{"formula": "monoclinic SrZnPuO5", "sg": "C2/c, no. 15", "xc": "DFT (r2SCAN)", "calculated least direct gap [eV]": 0.91, "calculated band gap with spin-orbit coupling [eV]": 0.75}
{"formula": "monoclinic RaSr4Se5", "sg": "C2/m, no. 12", "xc": "hybrid DFT (HSE06)", "calculated least direct gap [eV]": 3.45, "calculated band gap with spin-orbit coupling [eV]": 2.86, "calculated least direct gap with spin-orbit coupling [eV]": 3.29}
{"formula": "triclinic C10H12N2O11S2U", "sg": "P-1, no. 2", "xc": "hybrid DFT (HSE06)", "calculated least direct gap [eV]": 4.14, "calculated band gap with spin-orbit coupling [eV]": 3.91, "calculated least direct gap with spin-orbit coupling [eV]": 3.91}
{"formula": "K2Mg2Be3F12", "sg": "P213", "xc": "hybrid DFT (HSE06)", "calculated least direct gap [eV]": 9.48, "calculated band gap with spin-orbit coupling [eV]": 9.47}